First-principles data

compound  space group  case  experiment  method  result
tetragonal Se4 Zr5  I4/m  -  -  r2SCAN  K0 84 GPa
rhombohedral Pb3 Sn1 Te4  R-3m  carriers: holes, per-atom: 0.1  -  r2SCAN  r2SCAN Tc for p-type doping of 0.1 holes per atom 10.6 K; superconducting critical temperature Tc at a hole doping of 0.1 per atom (anisotropic theory, r2SCAN) 10.9 K; λ (r2SCAN, 0.1 holes/atom) 1.62; logarithmic average frequency of the Eliashberg function α²F(ω) from r2SCAN with 0.1 doped holes per atom 6.7 meV
monoclinic Cu1 O10 P2 Ti2  P2_1/c  -  -  r2SCANh  calculated energy band gap 2.98 eV
monoclinic Fe1 Nb1 Te3  P2_1/m  -  -  HSE06  calculated energy band gap 0.32 eV
tetragonal ordered CdTe0.2S0.8  I-4m2  -  -  HSE06  magnetization M 0.00 μB per atom
rhombohedral Ag2 Cl6 Re1(10-14) surface  R-3  -  -  r2SCAN+rVV10  specific surface energy 0.29 J m-2
orthorhombic MgSiN2  -  -  -  HSE06  lattice thermal conductivity (LTC) along the highest-LTC direction, HSE06-BTE, 300 K 61.08 W m-1 K-1
hexagonal Nb3 S4  P6_3/m  -  -  r2SCAN  atomic volume 19.5 Å^3/atom
B31 NiSi(012) surface  -  no spin  -  r2SCAN  specific surface energy 1.81 J m-2
AlB2-type VB2  -  -  -  r2SCAN, for the best-conducting or the mean polarisation  interband onset energy (interband ε₂ = 1, best-conducting or average polarisation) 0.64 eV
scheelite HfGeO4  -  -  -  HSE06  κL along a at 300 K (HSE06, BTE) 13.75 W m-1 K-1; lattice thermal conductivity κb at 300 K from HSE06 BTE calculations 13.75 W m-1 K-1; phonon thermal conductivity along c at 300 K from Boltzmann transport calculations with the HSE06 hybrid functional 9.59 W m-1 K-1; thermal-conductivity-weighted median phonon mean free path at 300 K from HSE06 BTE calculations 55.3 nm; isotopically pure mean κL at 300 K (HSE06, BTE) 12.48 W m-1 K-1; 4ph share of the total scattering rate of heat-carrying phonons at 300 K (HSE06 phonon BTE) 2.1 %
orthorhombic Al3 Nb12 Ta1(012) surface  Pmmm  -  -  r2SCAN  specific surface energy 2.52 J m-2
trigonal ordered CdTe0.8Se0.2  P3m1  -  -  r2SCAN+rVV10  formation energy from the elements -0.55 eV atom⁻¹
rhombohedral Ga3 Ge1 Ni4  R3  -  -  r2SCAN  majority-minus-minority spin polarisation of the current 0.00 %; lowest plasma frequency ωp along any direction 4.09 eV; maximum plasma frequency over all directions 4.26 eV; bulk resistivity times mean free path, ρ0λ 17.2 10⁻¹⁶ Ω m²; ρ0λ along the optimal transport axis 16.5 10⁻¹⁶ Ω m²; ρ × λ (worst-case axis) 17.6 10⁻¹⁶ Ω m²
tetragonal Cu1 In3 P2 Se2(001) surface  P-4m2  -  -  r2SCAN  valence band maximum below the vacuum level 6.13 eV
hexagonal Hf3 N1  P6_322  -  -  r2SCAN  K0 163 GPa
Fe21Al2B6  Fm-3m  -  -  r2SCAN+DMFT at 600 K with a fixed double counting, paramagnetic, with an assumed rate for phonons  DMFT resistivity at 600 K 87 μΩ cm; Seebeck coefficient S at T = 600 K from dynamical mean-field theory 1.1 μV K⁻¹
monoclinic Cs1 N2 P1  C2/c  -  -  BSE on r2SCAN  N K-edge XLD 2.15 Mb; redshift of the first nitrogen K-edge peak from the conduction band onset by the Bethe-Salpeter equation 0.4 eV
tetragonal Ag1 N2 P1  I-42d  temperature: 900, bands: hse06, carriers: holes, doping: 19  -  strained cells' stresses (r2SCAN+rVV10)  longitudinal (P-wave) modulus fed into AMSET 321 GPa
orthorhombic S3 Sb1 Sc1  Pnma  -  -  r2SCAN+rVV10  ν of the most intense IR absorption 236 cm⁻¹; IIR of the most intense line 870 km/mol per formula unit; ΣI_IR/V (all modes) 27.78 km/mol per Å³; relative contribution of the strongest band to the total infrared intensity 27 %; frequency of the highest optical mode at q = 0 neglecting LO–TO splitting 368 cm⁻¹
LaSiTe3  P21/c  (100) surface  -  r2SCAN  specific surface energy 0.30 J m-2
orthorhombic O4 Sr2 Th1(101) surface  Pbam  -  -  r2SCAN  specific surface energy 0.99 J m-2
RbCu2TaSe4  Ama2  -  -  r2SCAN  magnetization M 0.00 μB per atom
filled skutterudite CaFe4Sb12  -  -  band gap 0 eV (filled skutterudite, a metal, no gap)  r2SCAN+DMFT at 600 K with no U on the anions and a fixed double counting  DMFT luminous transmittance of a 10 nm thick metallic film 12 %; energy gap of the paramagnetic phase in the DMFT optical-response calculation 0.0 eV; optical spectral weight ratio SW_DMFT/SW_band (0.5 eV cutoff) 76 %; α(5000 nm) from DMFT 14.3 per μm; R(5000 nm) from DMFT 71 %; solar-weighted absorptance of a smooth, flat surface from dynamical mean-field theory 44.1 %
rhombohedral Ge5 Mn12(11-20) surface  R32  -  -  r2SCAN  specific surface energy 1.35 J m-2
tetragonal Cu2 Pr1 Si2  I4/mmm  -  -  r2SCAN, from the optical spectrum  Drude plasma energy ħω_p 5.25 eV
orthorhombic Ba1 Cl1 O2 Sb1  Cmcm  -  -  r2SCAN+rVV10  formation energy from the elements -2.39 eV atom⁻¹
tetragonal Ca3 O4 Zn1  P4/mmm  -  -  r2SCAN+rVV10  calculated smallest direct gap 3.31 eV
orthorhombic In5 Ni3 Y2  Cmc2_1  -  -  r2SCAN  calculated energy band gap 0.00 eV
monoclinic Pb1 Se8 Si2 Y2  Cc  -  -  r2SCAN+rVV10  modulus of rigidity (G) 16 GPa; tensile modulus 42 GPa
monoclinic As1 Ge1 W1  C2/m  -  -  r2SCAN  atomic volume 16.9 Å^3/atom
monoclinic Cs2 Ge1 Se3  C2/m  -  -  r2SCAN+rVV10  κph,a (300 K, r2SCAN BTE) 0.31 W m-1 K-1; lattice thermal conductivity along the b axis at 300 K (BTE, r2SCAN) 0.65 W m-1 K-1; c-axis lattice thermal conductivity at 300 K from the Boltzmann transport equation with r2SCAN 0.32 W m-1 K-1; MFP below which phonons contribute 50% of κ_lat at 300 K (r²SCAN, BTE) 5.5 nm; isotopically pure average lattice thermal conductivity at 300 K (r2SCAN, BTE) 0.46 W m-1 K-1; τ_4ph⁻¹/τ_tot⁻¹ for heat-carrying modes (r2SCAN-BTE, T = 300 K) 26.0 %